Task: estimate the r2SCAN+rVV10, with faces that PET-OMat relaxed and DFT didn't result for B2 iron rhodium [No. 221].
Answer: formation energy of a 5 nm particle, from slabs that a learned potential alone relaxed -0.016 eV per atom

Task: estimate the r2SCAN, with faces that PET-OMat relaxed and DFT didn't result for N2SeZr2 [No. 164].
Answer: formation energy of a 5 nm particle, from slabs that a learned potential alone relaxed -1.767 eV per atom

Task: estimate the r2SCAN, with faces that PET-OMat relaxed and DFT didn't result for chalcopyrite copper aluminium disulphide.
Answer: formation energy of a 5 nm particle, from slabs that a learned potential alone relaxed -0.897 eV per atom

Task: estimate the r2SCAN+rVV10, with faces that PET-OMat relaxed and DFT didn't result for B2 YZn.
Answer: formation energy of a 5 nm particle, from slabs that a learned potential alone relaxed -0.220 eV per atom

Task: estimate the r2SCAN, with faces that PET-OMat relaxed and DFT didn't result for perovskite barium metastannate.
Answer: formation energy of a 5 nm particle, from slabs that a learned potential alone relaxed -2.353 eV per atom

Q: What does r2SCAN+rVV10, with faces that PET-OMat relaxed and DFT didn't give for B2 LiMg [No. 221] (face: (1 0 0))?
A: The formation energy of a 5 nm particle, from slabs that a learned potential alone relaxed is 0.046 eV per atom.

Q: What does r2SCAN, with faces that PET-OMat relaxed and DFT didn't give for kyawthuite (bismuth antimonate)?
A: The formation energy of a 5 nm particle, from slabs that a learned potential alone relaxed is -1.441 eV per atom.

Task: estimate the r2SCAN, with faces that PET-OMat relaxed and DFT didn't result for the magnesium aluminum boride MgAlB4 [No. 191].
Answer: formation energy of a 5 nm particle, from slabs that a learned potential alone relaxed -0.053 eV per atom

Q: What does r2SCAN, with faces that PET-OMat relaxed and DFT didn't give for CaRhF5 [C2/c]?
A: The formation energy of a 5 nm particle, from slabs that a learned potential alone relaxed is -2.756 eV per atom.

Q: What does r2SCAN, with faces that PET-OMat relaxed and DFT didn't give for Ag2RhO2 [P-3m1] (face: (0 0 1))?
A: The formation energy of a 5 nm particle, from slabs that a learned potential alone relaxed is -0.478 eV per atom.